{"formula": "the reaction WOF4(g) + SiH(CH3)3(g) → W(s) + SiF4(g) + CO(g) + H2(g) + 2 CH4(g)", "xc": "r2SCAN+rVV10//rev-vdW-DF2", "remark": "this method missed its lab check, putting depositions too far uphill", "electronic reaction energy ΔEr [eV]": -1.11, "ΔrG at 200 °C, pi = 1 bar for every gas [eV]": -2.98, "ΔrG at 300 °C, pi = 1 bar for every gas [eV]": -3.33, "ΔrG at 400 °C, pi = 1 bar for every gas [eV]": -3.67}